* CsC₂N₂Br (R3̄m): r2SCAN meta-GGA minimum optical phonon frequency ω_min at the Γ point (imaginary modes negative) -148.9 cm⁻¹
* BaLaPd2Sb2 (P-3m1): HISS minimum optical phonon frequency ω_min at the Γ point (imaginary modes negative) 60.62 cm⁻¹
* LaIrIn₂ (Cmcm): r2SCAN meta-GGA E_f -0.70 eV/atom
* SrSe₄ (C2/c): r2SCAN meta-GGA conduction-band effective mass 0.40 m_0